Simulation summary

Si5C3Ge2 in Cm by AM05 => DOS near E_F (about ±0.4 eV) 0.120 states/eV per atom
trigonal C6 Si5 Ta1 in P3m1, No. 156 by GFN1-xTB (tight binding) (remark: doubtful: the average over energy may be far from the value at the Fermi level itself, and can even change the other way) => DOS near E_F (about ±0.4 eV) 0.228 states/eV per atom
monoclinic Pt3 Ru1 Si4 Zr4 in Pm, No. 6 by PBE => DOS near E_F (about ±0.4 eV) 0.517 states/eV per atom
rhombohedral Ga1 O3 Ti1 in R3c, No. 161 by PBE => DOS near E_F (about ±0.4 eV) 0.536 states/eV per atom, spin polarization near the Fermi level 93.52 %, largest atomic spin magnetic moment 0.998 μB
CuAl2-type CrSb2 in I4/mcm, Ge substituting for Sb, 1 in 16 by PBE => DOS near E_F (about ±0.4 eV) 0.687 states/eV per atom, spin polarization near the Fermi level 22.68 %, total spin magnetic moment of the cell 15.74 μB, largest atomic spin magnetic moment 2.167 μB
cubic C3 Ge1 Si4 in P-43m, No. 215, C-site N (N_C), 16.7% N-doped by revTPSS => DOS near E_F (about ±0.4 eV) 0.076 states/eV per atom
VTaNbC3 in P3m1 by PBEsol => DOS near E_F (about ±0.4 eV) 0.425 states/eV per atom
Ge3C in R3m, Al substituting for Ge (next to 3 C), 1 in 21 by PBE => DOS near E_F (about ±0.4 eV) 0.129 states/eV per atom